First-principles data

TiNbAl6 (Cmme) was studied in r²SCAN-L, where its power reflection coefficient at 589 nm equals 51.38 %, its refractive index at a wavelength of 589 nm equals 4.546, its k at 589 nm equals 2.578, its refractive index at a wavelength of 193 nm equals 0.951 and its k at 193 nm equals 3.230.